Formula & Space group & System & Theory & Remark & Result & experiment \\
\hline
ceria (CeO2) & Fm-3m & vanadium (V, which isn't a vacancy) on Ce's site & DD-RSH-CAM & - & d_NN(V–O) at q = +2 1.72 Å; distance of the V atom from the lattice site, charge +2 0.01 Å; d_NN(V–O) at q = +1 1.72 Å; distance of the V atom from the lattice site, charge +1 0.00 Å; d_NN(V–O) at q = -1 2.06 Å; distance of the V atom from the lattice site, charge -1 0.38 Å & - \\
titanium mononitride & Fm-3m, No. 225 & (113) surface, bulk-terminated steps on Ti-terminated (111) terraces, most stable edge termination in PBEsol at chemical potentials midway between the elemental limits, lowest-coordinated atom N (CN = 3), N excess of 1.3 per step period versus bulk plus terraces & DFT (PBEsol) & not checked against measurements & vacuum work function 4.52 eV & TiN (Fm-3m): work function = 3.74 eV \\
gaseous SeMe(NHtBu) & - & name: (tert-butylamido)(methyl)selenium & PBE0-D3(BJ)//ωB97X-D3(BJ) & not checked against measurements; the ion is at best metastable & AIE 7.16 eV; adiabatic electron affinity (anion is a weakly bound complex of fragments) -0.02 eV; vertical detachment energy (VDE) of the anion as a loosely bound fragment complex 2.20 eV & - \\
Al4Sb3As & P-43m, No. 215 & Si at the As position, ordered phase of the alloy & DD-RSH-CAM + a hydrogenic model with r2SCAN's band mass & spin-orbit coupling matters here, and is left out; this method missed its lab check & (0/1-) charge transition level above the VBM 0.06 eV; (0/1-) charge transition level below the CBM 1.41 eV & - \\
titanium & P63/mmc, No. 194 & freestanding 0.76 nm (10-10) film, 6 atomic layers, Ti termination top and bottom, bulk-truncated d_12 = 0.85 Å & PBEsol on rescaled r2SCAN geometries & a lower magnetic state may have been missed; the relaxation wasn't fully converged; functionals differ widely on its moments & largest local magnetic moment on any atom 0.13 μB; lowest signed atom-resolved magnetic moment (positive along the largest moment) 0.01 μB; net magnetic moment per 6-atom cell (sum of atomic moments) 0.38 μB & - \\
[Fe(C6H12NO4)(H2O)2]²⁺(aq) & - & octahedral, sextet, ligand bound by 2 alcohol OH, 1 amine N and 1 carboxyl O, protonated at coordinated alcohol O ×2; ligand, in any protonation state: bicinate & B3LYP-D4/C-PCM with 12 explicit outer waters & - & average distance from iron to the coordinated carboxyl oxygen 1.996 Å; mean Fe–OH(alcohol) bond length 2.053 Å; mean Fe–N_amine distance 2.222 Å; mean bond length ⟨Fe–O_w⟩ 2.002 Å; number of solute–H···OH₂ hydrogen bonds to the outer waters 6; count of accepted hydrogen bonds from outer-sphere water 1 & - \\
O vacancy plus H close to the interface between orthorhombic-phase Hf0.5Zr0.5O2(100) and amorphous SiO2 & - & depth into orthorhombic Hf0.5Zr0.5O2 from interface 2: 1.8 Å & TASK & one site in one model; a metastable level in HSE06; the same calculation in HSE06 missed its lab check & position of the +1/0 level above the valence-band top of orthorhombic Hf0.5Zr0.5O2 4.45 eV; position of the 0/-1 level above the valence-band top of orthorhombic Hf0.5Zr0.5O2 4.46 eV & - \\
β-silicon nitride & - & Mg at the Si position paired with Hf at the Si position, charge 0, atom: N with 1 Si at 1.65 Å, 1 Hf at 1.87 Å and 1 Mg at 1.92 Å, 1.9 Å from the defect & r2SCAN ΔSCF & such values missed their lab check & N 1s core-level shift relative to the same site in the perfect crystal -2.08 eV; N 1s core-level shift with respect to the site-averaged pristine bulk value -1.98 eV; initial-state N 1s binding-energy shift with respect to the corresponding site in the pristine crystal -1.69 eV; final-state contribution to the N 1s core-level shift relative to the same site in the perfect crystal -0.39 eV & - \\
amorphous LaAlO3 & - & one N2 molecule, at one cell's lowest site, centred 2.39 Å from the nearest atom of the undisturbed glass, closest contact N to Al 2.25 Å & r2SCAN+rVV10 & not checked against measurements; a learned potential made the glass; bonds of the glass change & gas insertion energy E_ins (w.r.t. the free gas, negative for binding) 0.61 eV; zero-point correction to the dissolution energy 0.06 eV & - \\
V_O–F pair near the amorphous Al2O3/β-Ga2O3(-201) heterointerface & - & β-Ga2O3, d = 6.0 Å from interface 1 & HSE06 hybrid DFT & one site in one model & spin-only total magnetic moment of the supercell, charge state +1 0.00 μB; length of the shortest bond formed by the F atom, with Ga, charge state +1 1.957 Å; IAO charge of the F atom, charge state +1 -0.44 e & - \\
amorphous Ga-Zn oxide (Ga:Zn = 5:1) & - & Ga atom (bonded to 4 O; 2.47 Å from the defect) at interstitial H (charge -1; as a hydroxyl; nearest metals Ga at 2.5 Å, Zn at 2.5 Å, Ga at 2.6 Å, Ga at 2.7 Å and Ga at 2.9 Å) & HSE06 on r2SCAN geometries & such values missed their lab check; a learned potential made the glass; metals trap two of the electrons & gallium-71 quadrupolar coupling C_Q -26.1 MHz & - \\
Σ3 (111)[1-10] symmetric tilt grain-boundary diffusion of the substitutional Cl–vacancy pair, vacancy on Rh sites, in CsCl-type RhAl & - & - & DFT (PBEsol) & not checked against measurements & defect segregation energy with respect to bulk RhAl (negative = bound) -1.57 eV & - \\
reaction Ti(CH3)2Cp2* + H* → Ti(CH3)Cp2* + CH4* on Si-terminated TiSi(210) (axes b < c < a) & - & - & rev-vdW-DF2 & this method missed its lab check & activation barrier with respect to the separately adsorbed reactants 0.98 eV & - \\
one Cs adatom on unsupported graphene with a divacancy whose 4 edge carbons are replaced in alternation by N and O & - & at the saddle point for penetration through the sheet & r2SCAN+rVV10 & - & minimum Cs–O distance 2.71 Å; deformation energy, E_def, of the 2D sheet 5.34 eV & - \\
interstitial O near the interface of amorphous Al2O3 on amorphous In3GaZn2O8 & - & 2.2 Å into the amorphous Al2O3 from interface 1, bonded to 1 Al + 1 In + 1 O at charge +2, bonded to 2 Al + 1 In at charge -2 & HSE06 hybrid DFT & one site in one model; the defect moves or rebonds away from this site; not converged with the cell's size; its depth differs with its charge; this method missed its lab check; includes rebonding & mass-weighted distortion ΔQ (-1/-2) 8.5 amu^½ Å & - \\
Hf0.5Zr0.5O2, tetragonal, S.G. P42/nmc, N on 3.12% of anion sites, compensating O vacancies on 1.56% of O sites & - & film constrained in plane to the (111) net of the polar phase, biaxially strained by +2%, own lowest-energy orientation, alloy modeled by one Hf16Zr16O61N2 SQS & HSE06 on r2SCAN+rVV10 geometries & not checked against measurements; the tetragonal cell is distorted, and is tetragonal only on average & HOMO offset relative to the polar Pca2_1 film, with levels aligned at the anions 0.01 eV; conduction band edge relative to that of the polar Pca21 film, with levels aligned at the anions 0.58 eV & - \\
2H-molybdenum diselenide & - & Cu at the Mo position, using elemental reference phases for the atomic chemical potentials & rev-vdW-DF2 with HSE06 band edges & not checked against measurements & defect formation energy at mid-gap 4.63 eV; equilibrium charge state for a mid-gap Fermi level -1 e & - \\
a-InGaZnO (In:Ga:Zn = 1:3:6) & - & O atom (bonded to 1 Ga and 2 Zn; 3.37 Å from the defect) at interstitial H (charge -1; as a hydroxyl; nearest metals Ga at 2.5 Å, Zn at 2.5 Å, In at 3.0 Å, In at 3.0 Å and Ga at 3.0 Å) & HSE06 on r2SCAN geometries & such values missed their lab check; a learned potential made the glass; it may ionize in a larger cell; metals trap two of the electrons, and in HSE06 such forms are almost never as stable as charge +1 & C_Q (e²qQ/h) of ¹⁷O 4.67 MHz & - \\
unsupported (011) nanosheet comprising 8 cationic layers of orthorhombic Pbcn-ZrO2 & - & Miller indices referred to a 5.0 × 5.6 × 5.2 Å cell, clean surface & r2SCAN+rVV10 & this method missed its lab check; the Pbcn crystal isn't quite a minimum; it may have no barrier to the lower form; only metastable & cation layer 1–2 spacing change vs. bulk (layer 1 at surface, avg. of both sides) -3.8 %; cation layer 2–3 spacing change vs. bulk (layer 1 at surface, avg. of both sides) -13.1 %; cation layer 3–4 spacing change vs. bulk (layer 1 at surface, avg. of both sides) -3.4 %; cation layer 4–5 spacing change vs. bulk (layer 1 at surface, avg. of both sides) -4.2 % & - \\
amorphous In-Ga-O with In:Ga = 1:2 & - & O atom (bonded to 2 In and 1 Ga; 3.61 Å from the defect) at interstitial H (charge -1; as a hydroxyl; nearest metals In at 2.5 Å, In at 2.5 Å, Ga at 2.5 Å, Ga at 2.6 Å and In at 2.6 Å) & LAK on r2SCAN geometries & such values missed their lab check; a learned potential made the glass; metals trap two of the electrons, and in HSE06 such forms are almost never as stable as charge +1 & C_Q (e²qQ/h) of ¹⁷O 4.95 MHz & - \\
HfZrO4 & Pc & La on Hf's site next to a vacancy of O, an ordered alloy, in its lowest form at each charge & r2SCAN meta-GGA & the supercell may bias an open shell's anisotropy; not checked against measurements & biaxial strain coefficient of the formation energy, (001) plane, tensile strain positive, charge state q = 0 -154 meV/%; strain derivative of the defect formation energy under uniaxial tension along [100], charge state 0 -55 meV/% & - \\
an extra Bi atom in amorphous Ti47N33O20 & - & relaxed from the largest voids, mean over sites & r2SCAN meta-GGA & this method missed its lab check; a learned potential made the glass; other atoms move most in some hops; single hops understate the barrier to diffusion & E_m of the easiest single hop 2.54 eV; saddle-point energy of the lowest-barrier hop relative to bulk Bi 4.49 eV & - \\
monoclinic ZrO2 (P21/c) alloyed with Si and Ce at 3.12% and 3.12% of the metal sites, respectively & - & zero pressure, one Zr30SiCeO64 SQS & DFT-LDA & not checked against measurements & energy difference from the polar Pca2_1 phase, E − E(Pca2_1) -27.6 meV per formula unit & - \\
aqueous [WOF4(OH)]²⁻ & - & octahedral, doublet & ωB97M-V/SMD//B3LYP-D4 with 12 explicit outer waters & - & net IAO charge on the outer-sphere waters -0.45 e & - \\